DFT results

crystal; space group; expt.; functional; calculated band gap [eV]
CaAg6O8; Pm-3, cubic; -; r2SCAN; 0.00
TlW2O6F; C2, monoclinic; -; HSE06; 3.96
Sr2Ga(PO4)(OH)4; I-4, tetragonal; -; r2SCAN; 5.10
AgFe2F7; P-1; -; HSE06; 2.27
Pb2MoTe2F26; P-1, triclinic; -; HSE06; 4.71
ZrSi2O6; P-31m, trigonal; -; HSE06; 5.52
Sb20S3F54; P1, triclinic; -; HSE06; 4.04
Sc3Ti3N5; P21/c; -; r2SCAN; 0.00
MgTaNbO6; P-421m, tetragonal; -; HSE06; 3.84
Ba13Hg2Te13; I4/mmm, tetragonal; -; r2SCAN+rVV10; 1.40
Ca26RuC27Se9; P3m1, trigonal; -; HSE06; 1.81
Lu16Zr15O52(BO3)F; Pm, monoclinic; -; HSE06; 5.36
SrLa2ZnO5; I4/mcm, tetragonal; -; HSE06; 4.79
BiRuS; Pc; -; HSE06; 1.09
Ba6Ge14Si9TeO54; P3, trigonal; -; HSE06; 3.55
B4As3P; P63mc, hexagonal; -; HSE06; 1.65
TiSi6(BH4)4F24; C2, monoclinic; -; HSE06; 4.72
B1 SrO; -; band gap 5.8 eV; HSE06; 4.79
Bi2TeO6; Cmce; -; HSE06; 2.84
Mg2As2O7; C2; -; r2SCAN; 4.30
ScGaTeO6; P321; -; r2SCAN+rVV10; 3.95
Ca3Sn2O7; Pnma, orthorhombic; -; HSE06; 4.45
LaYAl2O6; P21/m, monoclinic; -; r2SCAN; 5.04
Cs7SbTe2; P21/m; -; HSE06; 1.05